monticellite (CaMgSiO4) (Pnma)
functional: DFT (r2SCAN)
depth of the self-trapped hole's level: 2.23 eV
hole self-trapping energy: 0.86 eV

Ni2Te3O8 (C2/c)
functional: r2SCAN+U
energy of a vacancy of O in a face: 3.07 eV

Cd3 Te4 Zn1 (I-42m)
functional: hybrid DFT (HSE06)
complexity factor of the holes in HSE06: 1.5
hole mass in HSE06, in the lightest direction: 0.51 mₑ
hole mass in HSE06, in the heaviest direction: 0.53 mₑ
least vertical distance from the holes' band to the next, near its edge, in HSE06: 0.01 eV
assured complexity factor of the holes in HSE06: 1.5
assured density-of-states mass of the holes in HSE06: 0.69 mₑ

Ag1 Nb1 Rb2 Se4 (Fddd)
functional: an optimally tuned hybrid (PBE-based, with a spin-orbit correction)
calculated excess of the least direct gap over the band gap, by the optimally tuned hybrid: 0.04 eV

Al9 N9 Sr19 (C2/m), (11-1)-oriented surface
functional: r2SCAN+rVV10
surface energy: 0.7 J/m2

Cu6 Si2 Y1 (P4/mmm), (112)-oriented surface
functional: PET-MAD, on structures that it relaxed and DFT didn't
remark: on (112), O next to Y, H to Si and Y
barrier to splitting adsorbed H2O by a learned potential, which relaxed the structures: 0.52 eV
transition-state energy for splitting H2O by a learned potential, which relaxed the structures: -0.47 eV

O8 Sn1 Ti3 (P2/m)
functional: DFT (r2SCAN)
energy of formation: -2.9 eV/atom

La16RePd15Sb32 (I-42m)
functional: r2SCAN+rVV10
bulk modulus: 72 GPa

Au1 Pt31 S32 (Immm)
functional: DFT (r2SCAN)
shear modulus: 34 GPa
Young's modulus: 95 GPa

Sc5 Tl4 (P6_3/mcm)
functional: DFT (r2SCAN)
energy of formation: -0.4 eV/atom

ScGa3N4 (Cm), interstitial Au
functional: r2SCAN, against HSE06's band edges
defect's deepest level, from the nearer band edge: 0.55 eV

Ta11Rh4 (P42/mnm)
functional: DFT (r2SCAN)
volume: 17 Å³/atom

Mg1 O6 Pb1 Sr3 (R-3c), non-spin-polarized
functional: DFT (r2SCAN)
density: 6.28 g/cm³
cohesive energy: 4.95 eV/atom

zincblende CdSe, Cu(i) center
functional: a hydrogen-like model (on r2SCAN's band mass)
remark: a hydrogen-like estimate
defect's donor level, below the conduction-band bottom: 0.02 eV
defect's deepest level, from the nearer band edge: 0.02 eV

As2 S1 Se2 (Pnma)
functional: hybrid DFT (HSE06)
calculated band gap: 1.1 eV
experiment: As2 S1 Se2 (amorphous): optical gap = 1.62 eV (298 K, glass; edge at 15% transmission, 0.178 cm thick (absorption about 8 cm-1), optical transmission)

Cr1 La8 O24 Sc7 (P-1), (201)-oriented surface
functional: DFT (r2SCAN)
ionization energy: 4.6 eV

Rh3 Sr1 Zn2 (P6/mmm), (21-31)-oriented surface
functional: r2SCAN+rVV10
surface energy: 1.8 J/m2

lambda-LaBO3
functional: hybrid DFT (HSE06)
calculated least direct gap: 6.77 eV

β-NiGa
functional: DFT (r2SCAN)
energy of formation: -0.4 eV/atom
experiment: formation enthalpy = -91 kJ/mol (B2)

Al2 Ca1 O7 Sb2 (R32), (10-11)-oriented surface
functional: band alignment in G0W0 (on r2SCAN's bands)
remark: edges about 0.8 eV deeper on a face of like energy
ionisation energy by G0W0 at the most stable face: 7.17 eV
electron affinity by G0W0 at the most stable face: 1.73 eV

Hg1 In3 Sr2 (Cm)
functional: DFT (r2SCAN)
mean energy of a set of vacancies: 1.05 eV

Al1 Cl6 I3 (P-1)
functional: PBE0
band gap by PBE0: 3.21 eV

B2 PdBe
functional: DFT-LDA
density: 8.99 g/cm³
energy above competing phases: -53 meV/atom
states at Fermi level: 0.46 per eV per atom
experiment: density = 8.54 g/cm³ (X-ray density)

Li2 Mg10 Sr1 (Fmmm), (131)-oriented surface
functional: DFT (r2SCAN)
work function: 3.4 eV

Cd1 Ga1 S1 Sb1 (R3m)
functional: hybrid DFT (HSE06)
calculated least direct gap: 0.91 eV

1T-PtTe2, (0001)-oriented surface
functional: r2SCAN+rVV10
surface energy: 0.3 J/m2

Be1 Rh2 Ti1 (Fm-3m), (331)-oriented surface
functional: DFT (r2SCAN)
surface energy: 2.8 J/m2

Al2 Ca3 O6 (I4/mmm), element: O
functional: r2SCAN, harmonic
lowest optical phonon at Γ (negative if imaginary) by r2SCAN: 130 cm⁻¹
highest phonon at Γ without the LO shift by r2SCAN: 780 cm⁻¹
lowest phonon among the waves that double the cell (negative if imaginary) by r2SCAN: 79 cm⁻¹
most imaginary phonon (negative, or 0 if there is none) by r2SCAN: 0 cm⁻¹
top of the phonon spectrum by r2SCAN: 826 cm⁻¹
mean phonon frequency by r2SCAN: 377 cm⁻¹

C1 Ga3 N3 Si1 (Pm)
functional: DFT (r2SCAN)
net moment: 0.0 μB/atom

Ga2 Ge1 O5 (Cmcm)
functional: hybrid DFT (HSE06)
calculated band gap: 4.6 eV

Ca3 Ge1 O9 Si2 (P-1)
functional: hybrid DFT (HSE06)
volume: 14 Å³/atom

B1 Ta1 W1 (Cmcm), (111)-oriented surface
functional: the study of adsorption in HSE06+D4 (starting from r2SCAN's structures)
adsorption energy of O by HSE06+D4: -2.05 eV